Relaxed structures from a DFT study of W on Si's site at the C core of the 90° Shockley partial in SiC (F-43m)

They can include metastable forms and reference structures, such as a clean host or a free molecule. Learned potentials proposed many of the starting structures, and made any amorphous part.

The defect in the dipole's cell (C288Si287W), relaxed in r2SCAN:
576
Lattice="15.0888 -15.1411 0.0158 16.9147 15.1411 -0.0209 0 0 12.3218" pbc="T T T"
C 15.71 -12.927 0.023
Si 17.46 -12.288 0.02
C 12.061 -10.406 0.019
C 17.394 -10.403 0.012
Si 13.843 -9.774 0.016
C 8.447 -7.872 0.019
C 13.826 -7.879 0.01
Si 15.61 -7.254 0.008
Si 10.246 -7.231 0.007
C 15.643 -5.363 0.005
Si 22.664 -4.834 0.006
Si 6.6 -4.693 0.015
Si 12.092 -4.71 0.003
C 27.804 -2.872 0.039
C 6.524 -2.804 0.012
C 12.196 -2.82 0.001
Si 2.87 -2.196 0.021
Si 14.036 -2.194 0.001
C 2.614 -0.309 0.043
C 14.299 -0.311 0.002
C 29.309 -0.323 0.018
Si 0.809 0.322 0.022
Si 27.473 0.279 0.04
Si 6.052 0.359 0.023
C 16.285 2.212 -0.006
C 27.27 2.187 0.017
Si 23.557 2.773 -0.007
Si 29.054 2.835 0.007
Si 12.827 2.901 -0.003
C 18.159 4.732 -0.004
C 23.561 4.691 0.008
C 12.869 4.768 0.002
Si 19.956 5.349 -0.001
Si 25.364 5.346 0.003
Si 14.63 5.383 -0.001
C 9.338 7.239 -0.009
C 19.969 7.25 0.001
C 14.634 7.262 0.004
Si 11.098 7.86 0.013
Si 16.399 7.892 0.001
Si 21.757 7.887 0.006
C 11.066 9.729 0.034
C 16.358 9.779 0.003
C 21.731 9.788 0
Si 12.806 10.385 0.017
Si 18.124 10.41 -0.001
C 18.025 12.299 -0.002
Si 14.443 12.925 0.009
Si 24.4 -2.396 0.054
C 24.437 -0.555 0.088
Si 10.916 0.502 0.137
Si 8.817 0.505 1.168
C 20.032 -10.372 1.532
C 16.49 -7.887 1.548
C 21.774 -7.89 1.534
Si 18.259 -7.258 1.544
Si 23.545 -7.298 1.545
C 23.531 -5.45 1.548
C 18.283 -5.379 1.542
C 12.969 -5.345 1.549
Si 20.056 -4.772 1.541
Si 9.368 -4.657 1.511
Si 14.774 -4.725 1.546
C 20.134 -2.894 1.535
C 14.881 -2.834 1.546
C 9.41 -2.73 1.451
Si 16.699 -2.204 1.535
Si 11.339 -2.148 1.527
C 22.224 -0.46 1.526
C 16.948 -0.318 1.522
Si 18.784 0.303 1.495
Si 30.176 0.319 1.547
C 3.262 2.226 1.542
C 13.651 2.223 1.537
C 18.977 2.195 1.52
C 8.452 2.317 1.467
Si 20.816 2.79 1.521
Si 4.985 2.9 1.522
Si 10.203 2.947 1.523
Si 15.43 2.852 1.535
C 15.497 4.74 1.538
C 20.857 4.7 1.533
C 26.272 4.706 1.547
C 10.222 4.795 1.535
Si 6.698 5.396 1.507
Si 11.989 5.386 1.539
Si 17.278 5.369 1.536
C 22.672 7.249 1.546
C 11.986 7.251 1.548
C 17.29 7.261 1.54
Si 13.744 7.883 1.544
Si 19.071 7.89 1.539
C 13.705 9.762 1.548
C 19.039 9.787 1.54
Si 15.455 10.404 1.542
Si 20.819 10.431 1.539
C 15.361 12.29 1.539
Si 17.103 12.933 1.536
C 16.888 14.825 1.535
C 13.058 -12.926 1.566
Si 14.82 -12.293 1.564
C 14.743 -10.403 1.557
Si 11.156 -9.778 1.561
Si 16.509 -9.773 1.552
C 11.139 -7.87 1.552
Si 7.547 -7.226 1.561
Si 12.938 -7.243 1.552
C 7.55 -5.295 1.551
Si 25.269 -4.804 1.601
C 3.823 -2.814 1.563
Si 21.908 -2.314 1.551
Si 26.922 -2.244 1.598
Si 5.608 -2.145 1.574
C 26.653 -0.386 1.615
C 5.337 -0.259 1.62
C 11.759 -0.297 1.588
Si 3.481 0.341 1.574
Si 13.503 0.331 1.556
C 24.475 2.199 1.578
Si 26.362 2.798 1.563
Si 22.661 5.325 1.554
C 25.209 -2.921 1.652
W 24.357 0.219 1.748
C 9.094 -0.276 2.895
Si 8.601 -2.102 3.024
Si 21.397 0.235 3.016
Si 7.581 2.944 3.016
C 7.582 4.798 3.042
C 15.719 -12.926 3.104
Si 17.468 -12.288 3.102
C 12.068 -10.403 3.101
C 17.398 -10.405 3.092
Si 13.847 -9.771 3.097
Si 19.152 -9.766 3.083
C 8.445 -7.877 3.1
C 13.829 -7.879 3.091
C 19.13 -7.895 3.082
Si 15.611 -7.253 3.088
Si 20.894 -7.284 3.078
Si 10.241 -7.222 3.089
C 15.645 -5.364 3.085
C 20.897 -5.43 3.081
C 10.257 -5.297 3.074
Si 22.662 -4.862 3.089
Si 12.082 -4.699 3.089
Si 17.429 -4.737 3.081
Si 6.651 -4.636 3.097
C 22.661 -3.044 3.091
C 27.838 -2.889 3.109
C 12.165 -2.802 3.096
C 17.532 -2.85 3.077
C 6.645 -2.669 3.097
Si 2.865 -2.198 3.098
Si 14.025 -2.188 3.088
Si 19.324 -2.23 3.071
C 2.626 -0.308 3.099
C 14.299 -0.305 3.107
C 19.567 -0.341 3.05
C 29.355 -0.32 3.087
Si 0.826 0.323 3.09
Si 10.867 0.348 3.091
Si 16.109 0.324 3.078
Si 27.525 0.292 3.084
C 21.687 2.141 3.079
C 11.018 2.238 3.058
C 16.291 2.213 3.071
C 27.286 2.197 3.101
C 5.825 2.348 3.073
Si 18.095 2.839 3.063
Si 29.063 2.842 3.089
Si 12.793 2.858 3.072
C 12.848 4.739 3.077
C 18.164 4.734 3.071
C 23.562 4.67 3.111
Si 25.365 5.339 3.093
Si 9.345 5.398 3.07
Si 14.619 5.368 3.077
Si 19.961 5.354 3.073
C 9.338 7.251 3.076
C 14.627 7.251 3.081
C 19.979 7.262 3.077
Si 11.102 7.861 3.087
Si 16.394 7.886 3.08
Si 21.773 7.904 3.082
C 11.079 9.722 3.104
C 16.355 9.774 3.081
C 21.762 9.828 3.078
Si 12.82 10.376 3.092
Si 18.121 10.408 3.079
C 18.022 12.297 3.076
Si 14.466 12.926 3.08
Si 6.015 0.498 3.222
Si 23.548 2.739 3.177
Si 24.333 -2.352 3.273
C 23.832 -0.575 3.82
Si 8.108 0.508 4.254
C 22.297 -0.52 4.433
Si 14.822 -12.295 4.647
C 14.743 -10.404 4.638
C 20.032 -10.368 4.633
Si 11.158 -9.771 4.639
Si 16.51 -9.773 4.633
C 11.143 -7.866 4.629
C 16.49 -7.887 4.629
C 21.779 -7.887 4.618
Si 18.259 -7.258 4.623
Si 23.548 -7.291 4.633
Si 7.545 -7.228 4.639
Si 12.938 -7.243 4.629
C 18.283 -5.381 4.622
C 23.546 -5.439 4.638
C 7.549 -5.298 4.636
C 12.971 -5.348 4.624
Si 20.056 -4.775 4.618
Si 9.364 -4.659 4.627
Si 14.774 -4.727 4.623
C 20.125 -2.904 4.617
C 3.805 -2.833 4.632
C 14.882 -2.839 4.621
C 9.402 -2.732 4.622
Si 21.894 -2.343 4.61
Si 26.968 -2.268 4.646
Si 16.694 -2.204 4.615
Si 5.573 -2.146 4.635
C 26.771 -0.374 4.609
C 16.938 -0.318 4.612
Si 13.439 0.342 4.643
Si 18.744 0.311 4.587
Si 30.197 0.317 4.624
C 3.257 2.227 4.632
C 13.64 2.224 4.616
C 18.956 2.202 4.604
C 8.442 2.318 4.551
Si 15.427 2.849 4.611
Si 20.784 2.811 4.603
Si 4.981 2.906 4.626
Si 10.197 2.9 4.596
C 15.495 4.738 4.616
C 20.846 4.715 4.615
C 26.287 4.721 4.631
C 10.218 4.766 4.605
Si 22.652 5.336 4.636
Si 6.701 5.395 4.593
Si 11.984 5.375 4.618
Si 17.277 5.365 4.613
C 11.984 7.243 4.625
C 17.289 7.257 4.618
C 22.667 7.256 4.624
Si 13.745 7.874 4.623
Si 19.069 7.885 4.618
C 13.71 9.749 4.626
C 19.034 9.78 4.618
Si 15.459 10.399 4.623
Si 20.813 10.421 4.617
C 15.369 12.287 4.621
Si 17.112 12.932 4.62
C 16.916 14.826 4.618
C 13.058 -12.929 4.652
Si 25.302 -4.83 4.673
C 25.29 -2.985 4.721
Si 11.296 -2.151 4.651
C 5.164 -0.284 4.689
C 11.578 -0.268 4.693
Si 3.42 0.333 4.659
C 24.577 2.133 4.72
Si 26.358 2.818 4.652
Si 25.012 0.236 4.961
C 7.826 -0.285 5.965
Si 21.484 0.248 6.023
Si 19.324 -2.225 6.142
Si 8.319 -2.137 6.097
C 19.613 -0.342 6.091
Si 16.094 0.324 6.145
Si 27.575 0.265 6.138
C 21.689 2.152 6.119
Si 18.085 2.841 6.145
Si 7.591 2.93 6.104
C 7.581 4.784 6.127
Si 9.347 5.381 6.145
C 15.718 -12.926 6.19
Si 17.465 -12.286 6.184
C 12.059 -10.409 6.182
C 17.399 -10.398 6.174
Si 13.842 -9.775 6.178
Si 19.151 -9.746 6.165
C 8.443 -7.877 6.181
C 13.824 -7.88 6.172
C 19.137 -7.873 6.163
Si 15.609 -7.254 6.169
Si 20.907 -7.261 6.159
Si 10.242 -7.235 6.169
C 15.641 -5.364 6.166
C 20.926 -5.389 6.161
C 10.271 -5.324 6.154
Si 22.7 -4.797 6.174
Si 6.599 -4.693 6.176
Si 12.089 -4.712 6.164
Si 17.428 -4.736 6.16
C 22.754 -2.914 6.171
C 27.846 -2.914 6.183
C 6.523 -2.803 6.173
C 12.193 -2.821 6.161
C 17.529 -2.847 6.156
Si 2.874 -2.197 6.184
Si 14.031 -2.195 6.161
C 2.624 -0.31 6.211
C 14.295 -0.312 6.161
C 29.372 -0.334 6.165
Si 0.825 0.322 6.193
Si 6.051 0.359 6.185
C 16.282 2.213 6.152
C 27.277 2.163 6.187
C 5.877 2.253 6.15
C 11.075 2.345 6.152
Si 23.544 2.756 6.2
Si 29.053 2.835 6.175
Si 12.828 2.901 6.156
C 18.156 4.733 6.155
C 23.552 4.683 6.175
C 12.868 4.767 6.159
Si 25.354 5.337 6.168
Si 14.63 5.381 6.159
Si 19.953 5.352 6.156
C 9.341 7.234 6.152
C 14.634 7.259 6.164
C 19.967 7.251 6.16
Si 11.104 7.848 6.172
Si 16.399 7.889 6.161
Si 21.755 7.888 6.164
C 11.082 9.707 6.196
C 16.36 9.776 6.164
C 21.729 9.789 6.159
Si 12.825 10.357 6.169
Si 18.125 10.408 6.161
C 18.029 12.297 6.162
Si 14.471 12.911 6.164
Si 24.524 -2.327 6.302
Si 10.918 0.501 6.298
C 25.066 -0.507 6.762
Si 8.817 0.503 7.328
C 26.582 -0.492 7.526
C 9.409 -2.731 7.612
C 22.133 -0.388 7.607
Si 18.754 0.308 7.65
C 8.452 2.315 7.628
C 13.058 -12.932 7.729
Si 14.82 -12.294 7.727
C 14.741 -10.405 7.718
C 20.033 -10.372 7.694
Si 11.134 -9.8 7.72
Si 16.509 -9.772 7.713
C 11.13 -7.883 7.712
C 16.491 -7.886 7.708
C 21.775 -7.89 7.695
Si 12.93 -7.251 7.712
Si 18.261 -7.254 7.704
Si 23.546 -7.304 7.704
Si 7.545 -7.226 7.721
C 23.54 -5.459 7.708
C 12.964 -5.35 7.71
C 18.287 -5.373 7.7
C 7.549 -5.294 7.712
Si 20.061 -4.76 7.698
Si 9.367 -4.657 7.672
Si 14.769 -4.728 7.706
C 20.138 -2.876 7.687
C 3.822 -2.815 7.727
C 14.874 -2.836 7.706
Si 21.91 -2.281 7.688
Si 26.958 -2.33 7.726
Si 16.689 -2.205 7.695
Si 5.608 -2.145 7.737
Si 11.339 -2.149 7.688
C 16.932 -0.318 7.683
Si 3.483 0.341 7.741
Si 13.504 0.331 7.718
Si 30.176 0.314 7.709
C 3.264 2.226 7.706
C 13.652 2.222 7.699
C 18.962 2.197 7.68
Si 26.27 2.729 7.716
Si 20.795 2.801 7.678
Si 4.986 2.9 7.684
Si 10.204 2.944 7.684
Si 15.43 2.852 7.697
C 15.497 4.74 7.7
C 20.849 4.708 7.694
C 26.245 4.67 7.704
C 10.223 4.791 7.696
Si 22.653 5.335 7.713
Si 6.699 5.395 7.668
Si 11.991 5.379 7.7
Si 17.277 5.368 7.698
C 11.989 7.24 7.71
C 17.29 7.26 7.703
C 22.667 7.256 7.705
Si 13.745 7.876 7.708
Si 19.071 7.889 7.702
C 13.709 9.754 7.715
C 19.038 9.786 7.704
Si 15.458 10.398 7.707
Si 20.818 10.43 7.701
C 15.365 12.283 7.707
Si 17.105 12.93 7.703
C 16.888 14.822 7.705
Si 25.289 -4.85 7.768
C 25.262 -3.011 7.842
C 5.338 -0.259 7.784
C 11.76 -0.298 7.75
C 24.377 2.109 7.782
Si 23.879 0.23 7.949
C 9.095 -0.277 9.056
Si 19.15 -9.766 9.244
C 19.129 -7.895 9.242
Si 15.607 -7.257 9.247
Si 20.892 -7.284 9.236
Si 10.238 -7.225 9.248
C 15.642 -5.367 9.244
C 20.896 -5.427 9.237
C 10.257 -5.299 9.235
Si 22.661 -4.862 9.236
Si 12.081 -4.701 9.25
Si 17.426 -4.738 9.239
C 22.664 -3.038 9.219
C 17.527 -2.85 9.233
Si 19.315 -2.229 9.224
Si 8.601 -2.102 9.186
C 19.542 -0.34 9.207
C 29.268 -0.333 9.209
Si 16.11 0.324 9.246
Si 21.335 0.258 9.155
Si 27.4 0.267 9.174
C 11.019 2.237 9.22
C 16.291 2.212 9.236
C 21.661 2.151 9.239
C 27.246 2.168 9.237
C 5.826 2.347 9.235
Si 18.093 2.838 9.23
Si 29.037 2.823 9.236
Si 7.581 2.942 9.177
Si 12.793 2.856 9.235
C 12.848 4.737 9.241
C 18.163 4.733 9.236
C 7.582 4.795 9.202
Si 25.354 5.337 9.245
Si 9.344 5.392 9.23
Si 14.619 5.367 9.241
Si 19.96 5.353 9.238
C 9.338 7.243 9.236
C 14.626 7.251 9.248
C 19.978 7.261 9.241
Si 16.394 7.885 9.244
Si 21.771 7.907 9.243
C 16.354 9.774 9.248
C 21.761 9.83 9.24
Si 18.12 10.407 9.244
C 18.019 12.296 9.243
Si 14.452 12.919 9.24
C 15.717 -12.927 9.266
Si 17.467 -12.289 9.264
C 12.053 -10.418 9.258
C 17.396 -10.405 9.253
Si 13.837 -9.781 9.255
C 8.443 -7.878 9.259
C 13.823 -7.886 9.251
Si 6.651 -4.635 9.258
C 27.831 -2.894 9.282
C 12.164 -2.803 9.258
C 6.645 -2.669 9.259
Si 2.862 -2.199 9.262
Si 14.024 -2.189 9.25
C 2.619 -0.309 9.264
C 14.3 -0.306 9.272
Si 0.816 0.322 9.257
Si 10.868 0.347 9.253
Si 23.526 2.775 9.298
C 23.545 4.693 9.27
Si 11.106 7.841 9.254
C 11.086 9.691 9.275
Si 12.817 10.364 9.26
Si 24.344 -2.362 9.36
Si 6.016 0.497 9.384
C 23.826 -0.525 9.711
Si 8.109 0.508 10.416
C 22.315 -0.529 10.516
Si 21.888 -2.357 10.739
C 8.442 2.317 10.712
C 13.039 -12.934 10.801
Si 14.811 -12.301 10.802
C 14.736 -10.41 10.797
C 20.03 -10.371 10.793
Si 11.156 -9.773 10.797
Si 16.505 -9.777 10.793
C 11.143 -7.867 10.788
C 16.486 -7.89 10.788
C 21.773 -7.893 10.777
Si 18.255 -7.262 10.782
Si 23.542 -7.298 10.789
Si 7.545 -7.226 10.799
Si 12.938 -7.244 10.789
C 18.278 -5.383 10.78
C 23.531 -5.448 10.79
C 7.549 -5.298 10.797
C 12.972 -5.349 10.784
Si 20.049 -4.78 10.774
Si 25.286 -4.841 10.818
Si 9.365 -4.659 10.787
Si 14.775 -4.728 10.784
C 25.249 -2.993 10.845
C 20.118 -2.903 10.763
C 3.805 -2.833 10.794
C 14.885 -2.839 10.783
C 9.403 -2.732 10.783
Si 26.925 -2.26 10.811
Si 11.296 -2.151 10.813
Si 16.699 -2.205 10.779
Si 5.573 -2.146 10.796
C 26.694 -0.361 10.773
C 16.95 -0.32 10.781
Si 3.419 0.333 10.819
Si 13.441 0.342 10.807
Si 18.76 0.308 10.765
Si 30.125 0.312 10.777
C 3.256 2.226 10.792
C 13.64 2.224 10.78
C 18.96 2.2 10.774
C 24.559 2.166 10.825
Si 15.428 2.848 10.775
Si 20.788 2.804 10.774
Si 26.347 2.824 10.794
Si 4.98 2.904 10.786
Si 10.197 2.9 10.758
C 15.495 4.737 10.78
C 20.847 4.711 10.783
C 26.285 4.723 10.784
C 10.218 4.765 10.767
Si 22.649 5.348 10.794
Si 6.699 5.391 10.753
Si 11.984 5.373 10.784
Si 17.277 5.365 10.777
C 11.984 7.24 10.795
C 17.289 7.256 10.782
C 22.666 7.263 10.787
Si 13.741 7.878 10.791
Si 19.07 7.885 10.782
C 13.702 9.758 10.8
C 19.035 9.779 10.781
Si 15.452 10.404 10.788
Si 20.813 10.421 10.78
C 15.353 12.295 10.787
Si 17.098 12.934 10.782
C 16.871 14.826 10.772
C 5.163 -0.285 10.851
C 11.579 -0.267 10.856
Si 24.916 0.293 10.888
C 7.826 -0.285 12.126
Si 21.589 0.217 12.221
Si 19.146 -9.752 12.325
C 19.128 -7.883 12.323
Si 20.895 -7.276 12.318
C 20.9 -5.413 12.319
C 10.273 -5.322 12.315
Si 17.43 -4.737 12.322
C 22.674 -2.982 12.316
C 17.538 -2.848 12.318
Si 19.34 -2.23 12.308
Si 8.319 -2.137 12.258
C 19.665 -0.348 12.264
Si 16.102 0.323 12.311
C 21.725 2.136 12.288
C 5.877 2.253 12.31
C 11.075 2.347 12.313
Si 18.09 2.839 12.312
Si 7.591 2.93 12.265
C 7.58 4.785 12.288
Si 9.345 5.385 12.306
